an N vacancy near the interface of Si3N4 on the polar faces of Al0.25Ga0.75N (3.3 Å into the Al0.25Ga0.75N from interface 2, the N face, (000-1), of Al0.25Ga0.75N against Si3N4, at a site bonded to 1 Al + 3 Ga) was studied in HISS (remark: one site in one model; not converged with the cell's size; the same calculation in HSE06 missed its lab check), where its trap energy E_T − E_V for the +3/+1 transition, with respect to the Al0.25Ga0.75N valence band equals 1.44 eV. an O vacancy near the interface of Al2O3 on Al0.25Ga0.75N(0001) (1.1 Å into the amorphous Al2O3 from interface 2, the N face, (000-1), of Al0.25Ga0.75N against Al2O3, at a site bonded to 3 Al) was studied in r²SCAN (remark: one site in one model; one charge is only metastable; the glass itself may hold the carrier; the defect moves or rebonds away from this site; the same calculation in HSE06 missed its lab check), where its trap energy E_T − E_V for the 0/-1 transition, with respect to the Al0.25Ga0.75N valence band equals 3.31 eV.